Rb<sub>3</sub>Ag<sub>2</sub>SrF<sub>9</sub> (C2/m) / HSE06 hybrid DFT / calculated least direct gap: 0.80 eV
Ca3P6O6N8 (P-3) / HSE06 hybrid DFT / calculated least direct gap: 5.81 eV / calculated band gap with spin-orbit coupling: 5.77 eV
LuCuSeS (P3m1) / r2SCAN meta-GGA / nearest neighbours (Cu–S): 2.27 Å / nearest neighbours (Cu–Se): 2.44 Å / nearest neighbours (Lu–S): 2.64 Å
orthorhombic perovskite YInO<sub>3</sub> / r2SCAN meta-GGA / mean Bader basin volume (Y): 12.6 Å³ / mean Bader basin volume (In): 11.3 Å³ / mean Bader basin volume (O): 13.6 Å³